First-principles data

SrSnN2 [I-42d] | SOGGA (remark: doubtful: the cell is unstable against strain in DFT) | C11: 231.5 GPa | C12: 67.16 GPa | C13: 66.74 GPa | C33: 77.93 GPa | C44: 47.59 GPa